Simulation summary

hydroxylated monoclinic HfO2(001) surface (7.6 bridging OH/nm²), surface Hf atom (bonded to 6 O, and to N of the adsorbate; 1.0 Å below the adsorbate-free surface's top heavy atom) beside the adsorbed product of the step O-H* + Sn(NMe2)4 → O-Sn(NMe2)3* + HNMe2, coverage 0.95 per nm²
functional: r2SCAN ΔSCF on r2SCAN+rVV10 geometries
remark: its lab check passed, but had no case like this; the product may have lower forms; less sure for a transition metal in a compound
Hf 4f7/2 chemical shift referenced to the substrate's own Hf 4f7/2 line: -0.06 eV
initial-state contribution to the Hf 4f7/2 core-level shift relative to the substrate peak: -0.13 eV
final-state contribution to the Hf 4f7/2 core-level shift relative to the substrate peak: 0.07 eV